DFT results

GeO₂ in #62
functional: GLLB-SC
electron band mass: 0.43 mₑ

Pb₂ZrHfO₆ in #99
functional: GGA-PBE
electron band mass: 0.33 mₑ

Cd₃Hg₃Be₅ZnS₁₂ in #157, -3% biaxial strain in the (0001) plane
functional: r²SCAN
electron band mass: 0.20 mₑ

WMoSSe₃ in #156, +4.5% shear strain between [1-100] and [11-20]
functional: rev-vdW-DF2
remark: doubtful
electron band mass: 0.55 mₑ

InBiSb₄Se₆Te₃, sheet, +4.8% biaxial strain in its plane
functional: GGA-PBEsol
electron band mass: 0.15 mₑ

AuAlC₂O₆ in #148
functional: BLYP
remark: doubtful
electron band mass: 0.93 mₑ

CaIn2Se4 in I-42m
functional: GGA-PBE
electron band mass: 0.19 mₑ

GaAsP₂Se₆ in #146
functional: rVV10
electron band mass: 0.24 mₑ

Tl₄Cl₇ in #166, at 4 GPa
functional: GGA-PBEsol
electron band mass: 0.31 mₑ

LaLuTa2S8 in Cm
functional: GGA-PBE
electron band mass: 0.52 mₑ

ScIn3O6 in R3, on the lattice of In3GaO6
functional: PBE+U
electron band mass: 0.29 mₑ

NiPS₃ in #12, +2.25% shear strain between [100] and [010]
functional: PBE+D3(BJ)
remark: doubtful
electron band mass: 1.23 mₑ

LiCuCl₂ in #166
functional: PW91
electron band mass: 0.38 mₑ

KLi₇O₄ in #215
functional: PBE+D3(BJ)
electron band mass: 0.58 mₑ

Mg₃ZnO₄ in #44, +2% uniaxial strain along [100], other dimensions held
functional: GGA-PBE
electron band mass: 0.30 mₑ

SnSiC₂ in #160
functional: PBEsol+D3
electron band mass: 0.30 mₑ

LaLuSc2O6 in Pm
functional: r²SCAN
electron band mass: 1.40 mₑ

PbSrTi₂O₆ in #99
functional: GGA-PBEsol
remark: doubtful
electron band mass: 0.63 mₑ

YInN₂ in #166
functional: WC
electron band mass: 0.18 mₑ

cubic K₂SiF₆ in #225
functional: r2SCAN+D3(BJ)
electron band mass: 0.58 mₑ

Ba₃B₂N₄ in #19
functional: r2SCAN+D3(BJ)
electron band mass: 1.43 mₑ

ZrSiO₄ in #113, at 2.5 GPa
functional: r2SCAN+rVV10
remark: doubtful
electron band mass: 2.64 mₑ

BaSrTi₂O₆ in #123, +1.5% biaxial strain in the (001) plane
functional: LDA
electron band mass: 0.55 mₑ

monoclinic GaAlO₃
functional: GGA-PBE
electron band mass: 0.31 mₑ